Formula	Case	Theory	Remark	Harmonic wavenumber [cm-1]	Harmonic wavenumber with D in place of H [cm-1]
α-cristobalite SiO2(101) with 4.9 single silanols per nm²	band of the bend of OH bonded to Hf and O (the higher in wavenumber of 2 such; one mode per cell) at the reacting site after the step O-HfCl3* + H2O2 → O-HfCl2(OOH)* + HCl (earlier: HfCl4 binds at O-H and loses Cl as HCl), 1.6 nm² cell	r2SCAN+rVV10	such values missed their lab check in r2SCAN+rVV10; the product may have lower forms	1276	943